DFT results

We ran PET-OMat-S (machine-learned potential) on AlCaGaTe4 (space group #40) and found that its shear modulus (Hill average) is 11.61 GPa, its Young's modulus (Hill average) is 30.02 GPa, its highest zone-centre vibration of the computed cell is 319.5 cm⁻¹, its energy of mixing from CaAl2Te4 and CaGa2Te4 in the Cccm structure is 0.518 meV/atom, its Poisson's ratio (Hill average) is 0.293 and its longitudinal speed of sound in a polycrystal is 2.891 km/s. When N2Ti3W (space group #44) is calculated with PET-OMat-S (machine-learned potential), the shear modulus (Hill average) is 85.03 GPa, the Young's modulus (Hill average) is 222.7 GPa, the Poisson's ratio (Hill average) is 0.309, the longitudinal speed of sound in a polycrystal is 6.255 km/s, the transverse speed of sound in a polycrystal is 3.287 km/s and the elastic Debye temperature is 471.6 K. When Ga5AlP3Sb3 (space group P3m1) is calculated with PET-MAD-S 1.6 (machine-learned potential), the shear modulus (Hill average) is 37.75 GPa, the Young's modulus (Hill average) is 94.24 GPa, the elastic constant C11 is 116.1 GPa, the elastic constant C12 is 36.25 GPa, the elastic constant C13 is 31.23 GPa and the elastic constant C33 is 132.2 GPa. When C2SiW (space group #31) is calculated with MACE-MPA-0 (machine-learned potential), the shear modulus (Hill average) is 89.37 GPa, the Young's modulus (Hill average) is 230.4 GPa, the Poisson's ratio (Hill average) is 0.289, the longitudinal speed of sound in a polycrystal is 5.946 km/s, the transverse speed of sound in a polycrystal is 3.238 km/s and the elastic Debye temperature is 476.5 K. When Li2RhO2F (space group P-3m1) is calculated with DFT (PBEsol), the shear modulus (Hill average) is 46.94 GPa, the Young's modulus (Hill average) is 122.5 GPa, the elastic constant C11 is 203.0 GPa, the elastic constant C12 is 90.83 GPa and the elastic constant C13 is 57.61 GPa. When Mn2GaC MAX phase (space group P63/mmc) is calculated with PET-OMat-S (machine-learned potential), the shear modulus (Hill average) is 90.14 GPa, the Young's modulus (Hill average) is 226.8 GPa, the elastic constant C11 is 268.0 GPa, the elastic constant C12 is 91.72 GPa, the elastic constant C13 is 104.2 GPa and the elastic constant C33 is 268.0 GPa. When Si4Sr3Y (space group #8) is calculated with PET-OMAD-S (machine-learned potential), the shear modulus (Hill average) is 29.27 GPa, the Young's modulus (Hill average) is 73.63 GPa, the highest zone-centre vibration of the computed cell is 354.3 cm⁻¹, the energy of mixing from YSi and SrSi in the Cmcm structure is 65.11 meV/atom, the Poisson's ratio (Hill average) is 0.258 and the longitudinal speed of sound in a polycrystal is 4.821 km/s. We ran MACE-MPA-0 (machine-learned potential) on Pd2AgSn (space group P4/mmm) and found that its shear modulus (Hill average) is 19.87 GPa, its Young's modulus (Hill average) is 56.02 GPa, its elastic constant C11 is 113.4 GPa, its elastic constant C12 is 107.2 GPa, its elastic constant C13 is 92.16 GPa and its elastic constant C33 is 120.2 GPa. When Cl3IPbTl2 (space group #8) is calculated with SevenNet-0 (machine-learned potential), the shear modulus (Hill average) is 2.67 GPa, the Young's modulus (Hill average) is 7.40 GPa, the highest zone-centre vibration of the computed cell is 178.9 cm⁻¹, the Poisson's ratio (Hill average) is 0.386, the longitudinal speed of sound in a polycrystal is 1.688 km/s and the transverse speed of sound in a polycrystal is 0.727 km/s. When BeCuAgGeTe4 (space group I-4) is calculated with MACE-MPA-0 (machine-learned potential), the shear modulus (Hill average) is 15.82 GPa, the Young's modulus (Hill average) is 42.38 GPa, the highest zone-centre vibration of the computed cell is 435.8 cm⁻¹, the energy of mixing from BeCu2GeTe4 and BeAg2GeTe4 in the I-42m structure is 5.664 meV/atom, the Poisson's ratio (Hill average) is 0.340 and the longitudinal speed of sound in a polycrystal is 3.394 km/s. When SbTeY2 (space group #166) is calculated with PET-MAD-S 1.6 (machine-learned potential), the shear modulus (Hill average) is 31.02 GPa, the Young's modulus (Hill average) is 78.89 GPa, the elastic constant C11 is 101.5 GPa, the elastic constant C12 is 30.78 GPa, the elastic constant C13 is 42.96 GPa and the elastic constant C33 is 82.04 GPa. We ran PET-OMAD-S (machine-learned potential) on PdSrTe (space group #109) and found that its shear modulus (Hill average) is 22.61 GPa, its Young's modulus (Hill average) is 60.24 GPa, its elastic constant C11 is 87.71 GPa, its elastic constant C12 is 30.99 GPa, its elastic constant C13 is 47.29 GPa and its elastic constant C33 is 131.9 GPa. When CdCl4Cu2 (space group #111) is calculated with GFN1-xTB (tight binding), the shear modulus (Hill average) is 6.35 GPa, the Young's modulus (Hill average) is 17.30 GPa, the elastic constant C11 is 23.91 GPa, the elastic constant C12 is 17.39 GPa and the elastic constant C13 is 19.52 GPa. We ran DFT (PBEsol) on MoO3W (space group #161) and found that its shear modulus (Hill average) is 179.1 GPa, its Young's modulus (Hill average) is 449.5 GPa, its highest zone-centre vibration of the computed cell is 729.0 cm⁻¹, its energy of mixing from Mo2O3 and W2O3 in the R-3c structure is -11.11 meV/atom, its Poisson's ratio (Hill average) is 0.255 and its longitudinal speed of sound in a polycrystal is 7.210 km/s. We ran PET-MAD-S 1.6 (machine-learned potential) on MoPt4Ta (space group #47) and found that its shear modulus (Hill average) is 118.9 GPa, its Young's modulus (Hill average) is 304.7 GPa, its Poisson's ratio (Hill average) is 0.281, its longitudinal speed of sound in a polycrystal is 4.547 km/s, its transverse speed of sound in a polycrystal is 2.509 km/s and its elastic Debye temperature is 333.9 K. When CdCu2SSeSiTe2 (space group #8) is calculated with PET-OMat-S (machine-learned potential), the shear modulus (Hill average) is 21.57 GPa, the Young's modulus (Hill average) is 57.09 GPa, the highest zone-centre vibration of the computed cell is 414.6 cm⁻¹, the energy of mixing from Cu2CdSiSTe3 and Cu2CdSiSSe3 in the Cm structure is 15.82 meV/atom, the Poisson's ratio (Hill average) is 0.323 and the longitudinal speed of sound in a polycrystal is 3.945 km/s. We ran PET-OMAD-S+D3(BJ) (machine-learned potential) on In3AlAsSb3 (space group Cm) and found that its shear modulus (Hill average) is 21.39 GPa, its Young's modulus (Hill average) is 56.32 GPa, its highest zone-centre vibration of the computed cell is 321.2 cm⁻¹, its Poisson's ratio (Hill average) is 0.317, its Vickers hardness (empirical estimate) is 3.230 GPa and its longitudinal speed of sound in a polycrystal is 3.789 km/s. We ran DFT (PBEsol) on Cl5CsMg2 (space group #5) and found that its shear modulus (Hill average) is 3.05 GPa, its Young's modulus (Hill average) is 7.78 GPa, its highest zone-centre vibration of the computed cell is 420.0 cm⁻¹, its Poisson's ratio (Hill average) is 0.277, its longitudinal speed of sound in a polycrystal is 2.052 km/s and its transverse speed of sound in a polycrystal is 1.140 km/s. We ran PET-OMAD-S (machine-learned potential) on Al2GaNP2 (space group #156) and found that its shear modulus (Hill average) is 46.89 GPa, its Young's modulus (Hill average) is 121.7 GPa, its elastic constant C11 is 161.9 GPa, its elastic constant C12 is 65.49 GPa, its elastic constant C13 is 59.29 GPa and its elastic constant C33 is 218.3 GPa. We ran PET-OMAD-S (machine-learned potential) on antifluorite Na2S (space group #225) and found that its shear modulus (Hill average) is 15.95 GPa, its Young's modulus (Hill average) is 40.27 GPa, its elastic constant C11 is 50.78 GPa, its elastic constant C12 is 16.93 GPa, its elastic constant C44 is 15.34 GPa and its Poisson's ratio (Hill average) is 0.262. Measurements on it find a C11 of 81.4 GPa (antifluorite), a C12 of 33.4 GPa (antifluorite) and a C44 of 21.3 GPa (antifluorite). We ran MACE-MPA-0 (machine-learned potential) on GeInPt6 (space group #121) and found that its shear modulus (Hill average) is 21.19 GPa, its Young's modulus (Hill average) is 61.33 GPa, its elastic constant C11 is 275.2 GPa, its elastic constant C12 is 140.2 GPa, its elastic constant C13 is 172.8 GPa and its elastic constant C33 is 225.9 GPa. When Cu2Si2Sr (space group #69) is calculated with PET-OMAD-S (machine-learned potential), the shear modulus (Hill average) is 59.18 GPa, the Young's modulus (Hill average) is 144.4 GPa, the elastic constant C11 is 170.0 GPa, the elastic constant C12 is 31.22 GPa, the elastic constant C13 is 52.35 GPa and the elastic constant C33 is 162.3 GPa. When In3Al2As3Sb2 (space group R3m) is calculated with MACE-MPA-0 (machine-learned potential), the shear modulus (Hill average) is 20.28 GPa, the Young's modulus (Hill average) is 53.38 GPa, the elastic constant C11 is 81.19 GPa, the elastic constant C12 is 33.41 GPa, the elastic constant C13 is 29.76 GPa and the elastic constant C33 is 87.40 GPa. When Ba4SrN2S2 (space group C2/m) is calculated with DFT (PBEsol), the shear modulus (Hill average) is 15.92 GPa, the Young's modulus (Hill average) is 42.06 GPa, the highest zone-centre vibration of the computed cell is 347.2 cm⁻¹, the energy of mixing from Sr5N2S2 and Ba5N2S2 in the C2/m structure is 7.852 meV/atom, the Poisson's ratio (Hill average) is 0.321 and the longitudinal speed of sound in a polycrystal is 3.536 km/s. When AuCu2In (space group #123) is calculated with PET-MAD-S 1.6 (machine-learned potential), the shear modulus (Hill average) is 31.38 GPa, the Young's modulus (Hill average) is 86.09 GPa, the Poisson's ratio (Hill average) is 0.372, the longitudinal speed of sound in a polycrystal is 3.598 km/s, the transverse speed of sound in a polycrystal is 1.627 km/s and the elastic Debye temperature is 219.7 K. We ran DFT (PBEsol) on BaCa4Sn4Sr3 (space group #6) and found that its shear modulus (Hill average) is 20.07 GPa, its Young's modulus (Hill average) is 49.66 GPa, its highest zone-centre vibration of the computed cell is 183.6 cm⁻¹, its energy of mixing from BaCaSn and SrCaSn in the Pnma structure is 2.220 meV/atom, its Poisson's ratio (Hill average) is 0.237 and its longitudinal speed of sound in a polycrystal is 3.744 km/s. When AgAuLaPt (space group #160) is calculated with PET-MAD-S 1.6 (machine-learned potential), the shear modulus (Hill average) is 23.28 GPa, the Young's modulus (Hill average) is 63.76 GPa, the elastic constant C11 is 129.9 GPa, the elastic constant C12 is 79.68 GPa, the elastic constant C13 is 57.24 GPa and the elastic constant C33 is 99.91 GPa. We ran PET-OMat-S (machine-learned potential) on Al2InIr3 (space group #123) and found that its shear modulus (Hill average) is 84.91 GPa, its Young's modulus (Hill average) is 223.1 GPa, its elastic constant C11 is 360.0 GPa, its elastic constant C12 is 99.12 GPa, its elastic constant C13 is 148.2 GPa and its elastic constant C33 is 284.9 GPa. We ran PET-OMAD-S (machine-learned potential) on Ga2InSb3 (space group #36) and found that its shear modulus (Hill average) is 22.65 GPa, its Young's modulus (Hill average) is 58.26 GPa, its highest zone-centre vibration of the computed cell is 210.2 cm⁻¹, its Poisson's ratio (Hill average) is 0.286, its Vickers hardness (empirical estimate) is 3.421 GPa and its longitudinal speed of sound in a polycrystal is 3.661 km/s. We ran PET-MAD-S 1.6 (machine-learned potential) on BaBiCdF (space group #129) (remark: doubtful: the cell is unstable against strain in DFT) and found that its shear modulus (Hill average) is 17.03 GPa, its Young's modulus (Hill average) is 44.06 GPa, its elastic constant C11 is 78.07 GPa, its elastic constant C12 is 13.73 GPa, its elastic constant C13 is 28.57 GPa and its elastic constant C33 is 36.19 GPa. When BeCdHgTe3 (space group #156) is calculated with PET-OMat-S (machine-learned potential), the shear modulus (Hill average) is 15.63 GPa, the Young's modulus (Hill average) is 41.32 GPa, the elastic constant C11 is 56.94 GPa, the elastic constant C12 is 27.07 GPa, the elastic constant C13 is 26.11 GPa and the elastic constant C33 is 78.78 GPa. When Ga2S2Se (space group I41md) is calculated with PET-OMAD-S (machine-learned potential), the shear modulus (Hill average) is 19.52 GPa, the Young's modulus (Hill average) is 47.11 GPa, the elastic constant C11 is 63.27 GPa, the elastic constant C12 is 9.74 GPa, the elastic constant C13 is 11.87 GPa and the elastic constant C33 is 48.90 GPa.